DFT results

Formula; Space group; Case; Functional; Remark; Result
vapor-phase AlH(OH₂) splitting into neutral AlH and H₂O fragments; -; -; PBE0-D3(BJ)//ωB97X-D3(BJ); "not checked against measurements; a structure keeps a stray imaginary mode"; bond dissociation energy at 0 K 0.40 eV
bixbyite In₂O₃; Ia3̄, #206; zinc incorporated on the indium sublattice neighboring hydrogen at an interstitial site, charge +1, spin 1/2, on the In site with 6 O at a mean 2.19 Å, about C1 symmetry, nucleus: In with 6 O at 2.14 to 2.21 Å, 2.16 Å from the atom with the most spin; HSE; the isotropic part lacks core polarization; "indium-115 isotropic HFC constant -122 MHz; anisotropic ¹¹⁵In hyperfine interaction constant b (A∥ = a + 2b) -3.31 MHz"
InGaZnO₄ (amorphous, low density, 4.75 g/cm³); -; "O atom (bonded to 1 In, 1 Ga and 2 Zn; 2.87 Å from the defect) at an O vacancy (charge 0; the missing O was bonded to 1 In, 2 Ga and 1 Zn; nearest metals Ga at 1.6 Å, In at 2.1 Å, Ga at 2.2 Å, Zn at 2.5 Å and Ga at 2.9 Å)"; r²SCAN; "not checked against measurements; a learned potential made the glass; with the core hole its sign may differ"; "O 1s binding energy shift without final-state effects, relative to the O average in the defect-free film 0.53 eV; initial-state ΔBE(O 1s) vs. the same atom without the defect -0.18 eV"
vapor-phase Fe(CO)₄(NH₃) splitting into neutral Fe(CO)₃(NH₃) and CO fragments; -; -; PBE0-D3(BJ)//ωB97X-D3(BJ); "not checked against measurements; the double hybrid and the other functionals disagree"; bond dissociation energy at 0 K 1.11 eV
dehydrated amorphous SiO₂ with strained, exposed Si sites and 1.4 free OH/nm²; -; "Si atom (in SiH3; bonded to 3 H, and to O of the surface) of reacted trisilylamine (split into H6NSi2 (on Si) and SiH3 (on O)), 0.69 nm⁻² coverage"; r2SCAN+rVV10; "one small patch, and a learned potential made the glass; the surface is metastable, as it has a lower form; other products may be lower"; "d_min(Si–H) 1.48 Å; longest Si-H bond distance 1.49 Å; adsorbate–surface Si–O bond length 1.63 Å; height h above the top non-H atom of the adsorbate-free slab -1.1 Å"
Rh(111) with adsorbed SiH₂; -; -; rev-vdW-DF2; "this method missed its lab check; a bond is so stretched that an adsorbate may be little more than its pieces; some starts fell apart, so it may be short-lived"; reaction energy of formation from gaseous SiH₄ and gaseous H₂ -1.78 eV
monoclinic HfO₂; P2₁/c, #14; mercury incorporated on the hafnium sublattice, charge -2, atom: Hf with 7 O at 1.95 to 2.32 Å, 3.9 Å from the defect; r2SCAN ΔSCF; "such values missed their lab check, which had only other elements; the frozen core may make Hf's shifts 10 to 20% too large"; "Hf 4f XPS chemical shift relative to the defect-free host -0.60 eV; Hf 4f initial-state CLS vs. defect-free bulk -0.57 eV; core-hole screening component of the hafnium 4f XPS chemical shift vs. the defect-free crystal -0.03 eV"
a-Ta₂O₅ (4.7 OH/nm²); -; reaction O-H* + Ru(chd)(CO)3 → O-Ru(CO)3(chd·H)* (Ru(chd)(CO)3 = tricarbonyl(1,3-cyclohexadiene)ruthenium), lateral cell area: 1.27 nm²; optB88-vdW//r2SCAN+rVV10; "not checked against measurements; one patch of a glass that a learned potential made; other bonds change too; the slab has a lower form"; reaction energy with the products still adsorbed, referenced to the separated reactants -0.93 eV
wurtzite AlN co-doped with B (4.17% of cation sites) and Lu (4.17% of cation sites); -; fully relaxed, single Al₄₄B₂Lu₂N₄₈ SQS, single domain; GGA-PBEsol; not checked against measurements; "stiffness matrix element C11 363 GPa; stiffness matrix element C12 137 GPa; stiffness matrix element C13 114 GPa; stiffness matrix element C33 341 GPa; stiffness matrix element C44 106 GPa"
zincite (OZn); -; interstitial copper diffusion, path: the lowest for long-range travel within one plane, charge +1; r²SCAN; "a rival form or path lies close; not checked against measurements"; "lowest principal value of the elastic dipole difference, saddle point minus orientation-averaged ground state (positive = expansive) -3.5 eV; intermediate principal component of the activation elastic dipole, saddle point minus orientation-averaged ground state (positive if it expands the crystal) -2.4 eV; ΔP_max, largest principal elastic dipole of the transition state after subtracting the orientation-averaged ground-state dipole (positive for dilatation of the crystal) -1.3 eV"
isolated neutral Sr–Zr atom pair; -; lowest state found, V(r)/(Z_1Z_2e²/4πε_0r); scalar-relativistic r2SCAN; not checked against measurements; "Coulomb screening factor for atoms 0.3 Å apart 0.130; Coulomb screening factor for atoms 0.35 Å apart 0.101; Coulomb screening factor for atoms 0.4 Å apart 0.0812; Coulomb screening factor for atoms 0.45 Å apart 0.0667; Coulomb screening factor for atoms 0.5 Å apart 0.0530; Coulomb screening factor for atoms 0.6 Å apart 0.0346"
the gas-phase dissociative electron attachment e⁻ + GeF3(OH) → GeF2(OH)⁻ + F; -; -; CCSD(T)//ωB97X-D3(BJ); not checked against measurements; thermochemical reaction threshold ΔE(0 K) 2.15 eV
the gas-phase ion-pair formation e⁻ + SnH3(SiMe3) → SnH2(SiMe3)⁺ + H⁻ + e⁻; -; -; r2SCAN-D4//ωB97X-D3(BJ); not checked against measurements; thermochemical reaction threshold ΔE(0 K) 9.06 eV
cubic Pt; Fm3̄m, #225; hydrogen at an interstitial site, lowest-energy site, H referenced to gas-phase H₂; r2SCAN+rVV10 on rescaled r2SCAN geometries; run without spin, though r2SCAN would give the crystal moments; "dissolution energy neglecting zero-point vibrations 0.53 eV; ZPE-corrected solution energy (ZPE from r2SCAN) 0.57 eV"
β-Si₃N₄(101̄0) slab capped with 4.5 NH₂/nm² and 4.5 NH/nm²; -; etch step (*N)3Si(NH2) + HF(g) + HF(g) → (*N)2SiF(NH2) + *NH + HF(g) (HF breaking the Si-N back bond, with a second HF as the proton's relay), periodic slab with a lateral area of 1.32 nm²; transition-state theory on r2SCAN+rVV10; "this method missed its lab check on barriers; a higher saddle may lie on the way; a lower adsorbed state, with the proton already passed, may exist; a lower path may exist; a proton is already shared or passed in the adsorbed state; the saddle covers only a later part of the step"; "log₁₀ of the surface reaction rate constant k (s⁻¹) from the adsorbed state at 25 °C -21.3; log₁₀ of the surface reaction rate constant k (s⁻¹) from the adsorbed state at 250 °C -6.5; log₁₀ of the surface reaction rate constant k (s⁻¹) from the adsorbed state at 600 °C 1.5"
Sb on Sn's site beside a vacancy of S in free-standing monolayer 1T-SnS2; -; -; HSE; not checked against measurements; formation energy when neutral (from solid Sb, α-Sn and α-S) 2.38 eV
Ti at the Rh/β-Si₃N₄ coincidence phase boundary, (111) plane of Rh against (0001) plane of β-Si₃N₄; -; one solute atom per 1.56 nm², with Si₃N₄ strained 2% and 2% to fit a 25:3 surface-cell match at 30° rotation; r²SCAN; "not checked against measurements; an idealized interface, with no sites tried inside the Si3N4"; minimum segregation energy over all sites, relative to a substitutional site in bulk Rh (negative if bound) -0.51 eV
a-SiBCN (8 at.% H, Si₂₈B₂₄N₅₄C₈H₁₀ supercell); -; reaction B-N + NH3 → B-NH2 + H-N of one molecule with one B-N bond, single site chosen for low TS energy: bond length 1.48 Å, attacked B bound to 2 N and 1 C, leaving N bound to 2 B and 1 Si at 102° and 112° to the reacting bond; r2SCAN on r2SCAN+rVV10 geometries; "not checked against measurements; the glass is a bond-switching model; this glass's gap and easiest reactions may be those of defects"; initial-state energy (molecule next to the bond) referenced to the free gas and the bare glass -0.22 eV
surface reaction AlH₂F* → AlHF* + H* on the Al-terminated γ-TiAl(110) surface; -; -; r2SCAN+rVV10//rev-vdW-DF2; "the same calculation in rev-vdW-DF2 missed its lab check; the slab's lower magnetic state isn't used"; TS energy vs. gas-phase reactant -2.12 eV
Sc-doped monoclinic Hf₀.₅Zr₀.₅O₂ (P21/c) with Sc on 6.25% of cation sites and charge-compensating vacancies on 1.56% of O sites; -; coherent with the (111) plane of the polar phase at +2% biaxial strain, in its own most stable orientation, one SQS supercell (Hf₁₅Zr₁₅Sc₂O₆₃); r2SCAN+rVV10; -; "density (ρ) 7.958 g/cm^3; effective polar phonon frequency 341 cm-1"
Ni adatom on free-standing graphene with a divacancy; -; -; HSE06+rVV10 on r2SCAN+rVV10 geometries; the same calculation in r2SCAN+rVV10 missed its lab check; "adsorption energy at the most stable site, relative to the isolated atom (positive = bound) 5.70 eV; relative energy of the deepest site (zero: adatom on pristine sheet) -5.13 eV"
SnF4(001); -; reaction Sn(CH3)* + F* + Al(CH3)3(g) → Sn(CH3)2* + AlF(CH3)2(g) at a top Sn atom (originally bonded to 6 F), 1.65 nm² cell; ωB97M-V//r2SCAN+rVV10; "not checked against measurements; a state may be metastable"; ligand uptake energy (negative = exothermic) -0.19 eV
Mo(NMe2)4 adsorbed on Ru(0001), with a full layer of H in fcc hollows; -; undissociated, 0.99 molecules/nm²; rev-vdW-DF2; "not checked against measurements; at best metastable, as a reacted form is lower in r2SCAN+rVV10"; electronic adsorption energy ΔE_ads, exothermic negative -1.28 eV
a-InGaZnO (In:Ga:Zn = 10:1:1); -; "In atom (bonded to 5 O; 3.56 Å from the defect) at interstitial H (charge -1; as H on metal; nearest metals In at 1.8 Å, In at 2.1 Å, Ga at 2.9 Å, In at 3.6 Å and In at 3.7 Å)"; LAK on r2SCAN geometries; "such values missed their lab check, which had only other elements; a learned potential made the glass; usually not the lowest form at this charge"; QCC C_Q for In-115 246 MHz